| crystal | case | method | remark | energy difference from the wurtzite phase, E − E_wurtzite [meV per formula unit] |
|---|---|---|---|---|
| rock-salt AlN co-doped with 37.5 at.% Mg and 12.5 at.% W (cation basis) | cell and ions relaxed to zero stress, single Al24Mg18W6N48 SQS cell | r²SCAN+rVV10 | this method missed its lab check | -35.6 |
| layered hexagonal ZnO alloyed with Li and B (8.33% and 8.33% of the cation sublattice, respectively), flat layers imposed | cell and ions relaxed to zero stress, single Zn40Li4B4O48 SQS cell | r²SCAN+rVV10 | not checked against measurements | 157.7 |